Calculated properties

Boltzmann equation in r2SCAN+U, with Mg's mass set to 87.6 run on rhombohedral Ni4MgO8 in R-3m, temperature: 600, mass of: Mg, mass: 87.6 (remark: without scattering by spins) finished: average lattice thermal conductivity at 600 K (BTE, r2SCAN+U) with the atomic mass of one element changed = 9.94 W/m-K, largest principal value of the r2SCAN+U BTE lattice thermal conductivity tensor at 600 K after mass substitution on one element = 12.99 W/m-K, minimum over directions of the lattice thermal conductivity κ_l at 600 K from r2SCAN+U Boltzmann transport with mass substitution on one element = 3.83 W/m-K, ratio of κ_ph in the most conductive direction to that in the least conductive at 600 K with one element assigned a different mass (BTE, r2SCAN with Hubbard U) = 3.39, average κ_L without isotope scattering at 600 K (r2SCAN+U BTE, one element's mass changed) = 10.19 W/m-K, a-axis lattice thermal conductivity at 600 K (BTE, r2SCAN+U, atomic mass of one element modified) = 12.99 W/m-K
Boltzmann equation in r2SCAN+U, with Ba's mass set to 24 run on BaCr2(P2O7)2 in P-1, temperature: 600, mass of: Ba, mass: 24.0 (remark: without scattering by spins) finished: average lattice thermal conductivity at 600 K (BTE, r2SCAN+U) with the atomic mass of one element changed = 3.65 W/m-K, largest principal value of the r2SCAN+U BTE lattice thermal conductivity tensor at 600 K after mass substitution on one element = 3.92 W/m-K, minimum over directions of the lattice thermal conductivity κ_l at 600 K from r2SCAN+U Boltzmann transport with mass substitution on one element = 3.41 W/m-K, ratio of κ_ph in the most conductive direction to that in the least conductive at 600 K with one element assigned a different mass (BTE, r2SCAN with Hubbard U) = 1.15, average κ_L without isotope scattering at 600 K (r2SCAN+U BTE, one element's mass changed) = 3.65 W/m-K, a-axis lattice thermal conductivity at 600 K (BTE, r2SCAN+U, atomic mass of one element modified) = 3.83 W/m-K